{"formula": "α-cristobalite SiO2(101) surface with 4.9 single silanol groups per nm²", "case": "C atom (in C5H13O2Si; bonded to 2 H and 2 C) of the adsorbed product of the step O-H* + Si(nPr)(OMe)3 → O-Si(nPr)(OMe)2* + MeOH, adsorbed at a surface density of 0.61 × 10¹⁴ per cm²", "xc": "r2SCAN on r2SCAN+rVV10 geometries", "remark": "the product may have lower forms", "Bader charge of C (ground state) [e]": 0.08, "Bader charge of C (with the core hole, counting its charge) [e]": -1.04, "adsorbate's gain of Bader electrons with the core hole (which overstates the charge transfer)": 0.06}